| Crystal | Space group | System | Functional | Remark | Result |
|---|---|---|---|---|---|
| H-terminated Si(100)-(2×1) (one H per dimer atom) | - | Zr atom (in C6H18N3Zr; bonded to 3 N, and to Si of the surface) of the adsorbed product of the step Si-H* + Zr(NMe2)4 → Si-Zr(NMe2)3* + HNMe2, coverage 0.85 per nm² | HSE06 ΔSCF on r²SCAN+rVV10 geometries | not checked against measurements; the product may have lower forms; less sure for a transition metal in a compound | core-level Zr 3d5/2 binding-energy shift (relative to Zr bonded to 4 N in gaseous Zr(NMe2)4) -0.18 eV |
| slab model of the orthorhombic Pca21 Hf$_{0.5}$Zr$_{0.5}$O$_{2}$ (101) surface (free-standing, 8 cation layers) | - | polar axis c, Hf and Zr in alternate planes, in-plane lattice relaxed, with areas as cut, with 1 × (OH⁻ added on the positive face and H⁺ added on the negative face) per 37 Å² cell | r²SCAN+rVV10 | not checked against measurements | average bond length in cation layer 7 from the positive polar surface 2.123 angstrom; average bond length in cation layer 8 from the positive polar surface 2.069 angstrom |
| bare ruthenium(0001) | - | reaction Ta(NMe2)5 → Ta(NMe2)4* + NMe2* (Ta(NMe2)5 = pentakis(dimethylamido)tantalum) at a full inhibitor layer of (dimethylamino)trimethylsilane (bound by SiMe3(NMe2) → SiC5H14N* + ½ H2; 1.9 per nm²), less one molecule per cell,, 1.57 nm² cell, gas at 10 Pa | transition-state theory on rev-vdW-DF2//r²SCAN+rVV10 | not checked against measurements; an unconfirmed saddle; the product can fall back, so it assumes a further step that takes 1 s; with estimated vibrations | log10 of the net rate per site in s⁻¹ at 150 °C, ignoring competing reactions -10.9; log10 of the net rate per site in s⁻¹ at 250 °C, ignoring competing reactions -12.5; log10 of the net rate per site in s⁻¹ at 350 °C, ignoring competing reactions -13.5 |
| monoclinic hafnium oxide | P2$_{1}$/c | H–F complex (H$_{i}$–F$_{i}$), in its lowest form at each charge | HSE06 | not checked against measurements | donor level (0/+) above E$_{v}$ 0.94 eV; pressure derivative of the (+1/0) level position above the valence-band maximum 16 meV/GPa; pressure coefficient of the depth of the (+1/0) charge transition level below the conduction band edge -15 meV/GPa |
| ordered In$_{0.125}$Al$_{0.875}$N | Cm | substitutional Y impurity at the Al site (Y$_{Al}$), an ordered alloy, on the 2a site with 4 N neighbours at a mean 1.91 Å | HSE06 | a further charge may be stable | only stable charge state q 0.00 e |
| model SiOCH: methylated a-SiO$_{2}$, 2.8 Si-CH$_{3}$ nm⁻², 1.4 OH nm⁻² | - | reaction [C2H3O2]* + CoCp2 → C5H5* + [C2H3O2]Co(C5H5) (CoCp2 = bis(cyclopentadienyl)cobalt) at a full inhibitor layer of acetic acid (bound by AcOH + OH* → C2H3O2* + H2O; 0.7 per nm²), 1.45 nm² cell, gas at 10 Pa | transition-state theory on r²SCAN+rVV10 | not checked against measurements; a higher saddle may lie on the way; from a constrained structure, not a true saddle; its electronic state is in doubt; one patch of a glass that a learned potential made; the slab may have a lower form; with estimated vibrations | log10 of the frequency factor for reaction of the adsorbed molecule in s⁻¹ at 250 °C 12.4; log10 of the surface reaction rate constant relative to the adsorbed state, k in s⁻¹, T = 250 °C -11.7 |
| copper (Cu) | Fm-3m | interstitial B paired with Mg substituting for Cu, 108-site supercell | r2SCAN | not checked against measurements; the lone B has another site of nearly the same energy; only an order of magnitude, with no vibrational entropy | equilibrium log₁₀[c$_{pair}$/(c$_{1}$ c$_{2}$)] in dilute solution at 100 °C (c$_{1}$ and c$_{2}$ for unpaired atoms, all concentrations per host atom) 3.5; equilibrium log₁₀[c$_{pair}$/(c$_{1}$ c$_{2}$)] in dilute solution at 400 °C (c$_{1}$ and c$_{2}$ for unpaired atoms, all concentrations per host atom) 2.4 |
| CH$_{3}$C(C)CH(a) → CH$_{3}$CCH(a) + C(a), Al$_{3}$Sc(111), Al/Sc termination | - | - | harmonic transition-state theory on optB88-vdW//rev-vdW-DF2 | the same calculation in rev-vdW-DF2 missed its lab check on barriers; an adsorbed atom has sunk below the surface | 300 °C reverse rate constant per site at unit coverages, log10(k/s⁻¹) -0.3 |
| Al$_{3}$Ir | P6$_{3}$/mmc | V_Al-V_Ir divacancy | r2SCAN | this method missed its lab check on diffusion in compounds; a lower path may exist; the crystal distorts easily, so it may depend on the cell | activation energy for migration within the ab plane 3.31 eV |
| V_O near the a-Al$_{2}$O$_{3}$/a-InGaZn$_{4}$O$_{7}$ interface | - | 0.7 Å into the amorphous Al2O3 from interface 1, at a site bonded to 2 Al + 1 Zn | HSE06 | one site in one model; one charge is only metastable; includes a wider rearrangement of the stack; this method missed its lab check; includes rebonding | E − E$_{V}$ of amorphous InGaZn$_{4}$O$_{7}$ for the vertical 0 → +1 transition 1.19 eV; lattice relaxation energy following the vertical 0 → +1 transition 1.29 eV; configuration coordinate displacement ΔQ for the +1/0 transition 4.3 amu^½ Å |
| the gas-phase oxidative addition Ru(cymene) + SiH2Cl2 → Ru(SiH2Cl)(cymene)Cl | - | cymene: p-cymene | r²SCAN-D4//ωB97X-D3(BJ) (ωB97X-V for some structures) | the same calculation in ωB97M-V missed its lab check on transition metals' reaction enthalpies | enthalpy change from reactants to products at 298 K -245.2 kJ mol⁻¹ |
| nickel monosilicide (NiSi) | Pnma | He at a vacancy trap on the Ni sublattice, He next to 6 Si and 4 Ni, including the vacancy's formation, He taken from He gas, removed Ni referred to the pure element | RPBE on rescaled r²SCAN geometries | not checked against measurements | energy of solution ΔE$_{sol}$ (ZPE not included) 4.11 eV; impurity solution energy after r2SCAN zero-point correction 4.22 eV |
| monolayer WS$_{2}$ with an adsorbed Al_3 cluster | - | lowest form found, unreacted with the surface | r²SCAN+rVV10 | this method missed its lab check | E$_{b}$/n relative to isolated adatoms (positive = attractive) 0.68 eV; binding energy of one atom to the rest of the adsorbed cluster, relative to an isolated adatom (positive if bound) 1.31 eV; energy per atom above the bulk-metal reference 1.96 eV; binding energy per atom relative to free atoms (positive = bound) 1.78 eV |
| solid Zn(tBu)2 | - | molecular crystal, space group Pnma, 4 formula units per primitive cell | PBE0-D4//rev-vdW-DF2 | the same calculation in rev-vdW-DF2 missed its lab check on differences between like compounds; melting and decomposition are ignored; this method overstates metal-organics' vapor pressures, on average over tenfold; a very soft mode may overstate the entropy and pressure | log10(p$_{vap}$/Pa) at -25 °C 2.1; log10(p$_{vap}$/Pa) at 25 °C 4.3; log10(p$_{vap}$/Pa) at 75 °C 5.9; subl. temp. (VP = 1 mmHg) 248 K |
| low-density amorphous InGaZnO$_{4}$ (5.24 g/cm³) | - | O atom (bonded to 2 Ga and 1 Zn; 3.31 Å from the defect) at an O vacancy (charge 0; the missing O was bonded to 2 In and 1 Zn; nearest metals In at 1.6 Å, In at 1.7 Å, Zn at 2.2 Å, Ga at 3.2 Å and Zn at 3.3 Å) | r2SCAN | such values missed their lab check; a learned potential made the glass | ¹⁷O QCC (C_Q) 4.85 MHz; quadrupolar asymmetry parameter η$_{Q}$ 0.85 |
| dication [Mn(HO$_{2}$)(H$_{2}$O)$_{5}$]²⁺ in water | - | octahedral, quintet, ligand bound by 1 O, protonated at O; ligand, in any protonation state: peroxide | ωB97M-V/SMD//B3LYP-D4 with no outer waters | spin-contaminated | Mn–ligand Wiberg bond order (O donor) 0.69; lowest Mn–OH2 Wiberg bond index 0.19; WBI_max(Mn–OH₂) 0.23 |